strontium silver bismuth antimonide (Sr2Ag4BiSb3) in #21, substitutional As on the Sb site (As_Sb) (4-fold site), 1 in 9 by optB88-vdW (remark: doubtful) => DOS within ~0.4 eV of EF 0.249 states/eV per atom
Mg4IrNiIn2 intermetallic in #187, substitutional Al on the Mg site (Al_Mg) (next to 3 In, 3 Ir, 4 Mg and 1 Ni), 6.25% Al by HSE06 => DOS within ~0.4 eV of EF 0.367 states/eV per atom